DFT results

Compound & Space group & Case & Functional & Remark & Result \\
\hline
Sc4In2N3Sb3 & P3m1, no. 156 & at the lattice parameters of In2Al4N3Sb3 & rVV10 & - & density of electronic states g(E) within roughly 0.4 eV on either side of the Fermi level 0.401 states/eV per atom \\
MnCoSn2 & P2/m & - & PBEsol & - & density of electronic states g(E) within roughly 0.4 eV on either side of the Fermi level 0.736 states/eV per atom; spin polarisation of the electronic states near the Fermi level -34.28 %; largest single-site spin moment (m_max) 2.725 Bohr magnetons \\
CuC5As3H4S & P21 & at 4 GPa & rVV10 & - & density of electronic states g(E) within roughly 0.4 eV on either side of the Fermi level 0.157 states/eV per atom \\
SnSiGe2 & Pm & +1.5% biaxial strain in the (100) plane, other dimensions held & PW91 & - & density of electronic states g(E) within roughly 0.4 eV on either side of the Fermi level 0.065 states/eV per atom \\
Co2Al2WTi & P-4m2, no. 115 & - & PBE & - & density of electronic states g(E) within roughly 0.4 eV on either side of the Fermi level 0.970 states/eV per atom; spin polarisation of the electronic states near the Fermi level -3.38 %; largest single-site spin moment (m_max) 0.312 Bohr magnetons; relative energy vs. Imm2 ordering 73.44 meV/atom \\
GaPN2 & P-62m, no. 189 & - & LDA & - & density of electronic states g(E) within roughly 0.4 eV on either side of the Fermi level 0.272 states/eV per atom \\
CrLaKO4 & Cmmm, no. 65 & Amm2 ordering, 67% unlike pairs & PBE & - & density of electronic states g(E) within roughly 0.4 eV on either side of the Fermi level 0.364 states/eV per atom; spin polarisation of the electronic states near the Fermi level 99.10 %; largest single-site spin moment (m_max) 1.839 Bohr magnetons; relative energy vs. I4mm ordering -8.755 meV/atom \\
Ti2MoHfO8 & C222, no. 21 & - & LDA & doubtful: the average over energy may be far from the value at the Fermi level itself, and can even change the other way & density of electronic states g(E) within roughly 0.4 eV on either side of the Fermi level 0.429 states/eV per atom; spin polarisation of the electronic states near the Fermi level 52.23 % \\
Ni5Te8 & C2/m, no. 12 & at the lattice parameters of Ni5Se8 & LDA & - & density of electronic states g(E) within roughly 0.4 eV on either side of the Fermi level 0.535 states/eV per atom \\
Nb3TiHf2N6 & P3m1, no. 156 & +1.5% axial strain in the [11-20] direction & PBEsol & - & density of electronic states g(E) within roughly 0.4 eV on either side of the Fermi level 0.395 states/eV per atom \\
NbZrTi2Ge2Si6 & C222, no. 21 & - & PBEsol & - & density of electronic states g(E) within roughly 0.4 eV on either side of the Fermi level 0.292 states/eV per atom \\
MnFe2Ni9 & P-3m1 & -1.5% uniaxial strain along [11-20] & PBEsol & - & density of electronic states g(E) within roughly 0.4 eV on either side of the Fermi level 0.829 states/eV per atom; spin polarisation of the electronic states near the Fermi level -32.55 %; largest single-site spin moment (m_max) 3.056 Bohr magnetons; total energy per atom referenced to zero strain 2.421 meV/atom; axial stress under uniaxial loading (tensile positive) -4.952 GPa \\
Pd3Ni4Pt4Si5 & Pm, no. 6 & +0.75% [010]/[001] shear strain & PBEsol & - & density of electronic states g(E) within roughly 0.4 eV on either side of the Fermi level 0.493 states/eV per atom; total energy per atom referenced to zero strain 0.175 meV/atom; τ 0.551 GPa \\
Ni7Co2Fe2Mn & Pmmm, no. 47 & - & SCAN & - & density of electronic states g(E) within roughly 0.4 eV on either side of the Fermi level 0.534 states/eV per atom; spin polarisation of the electronic states near the Fermi level -41.83 %; largest single-site spin moment (m_max) 3.548 Bohr magnetons \\
CoMnSc & Amm2, no. 38 & +2% biaxial strain in (100), no Poisson relaxation & PBE & doubtful & density of electronic states g(E) within roughly 0.4 eV on either side of the Fermi level 1.126 states/eV per atom; spin polarisation of the electronic states near the Fermi level -8.95 %; largest single-site spin moment (m_max) 2.396 Bohr magnetons; total energy per atom referenced to zero strain 11.43 meV/atom; mean in-plane normal stress in the tension-positive convention 2.740 GPa \\
SnSi2 & C2/m, no. 12 & +2% [001] uniaxial strain, lateral dimensions fixed & PBE & - & density of electronic states g(E) within roughly 0.4 eV on either side of the Fermi level 0.164 states/eV per atom; total energy per atom referenced to zero strain 3.302 meV/atom; axial stress under uniaxial loading (tensile positive) 2.053 GPa \\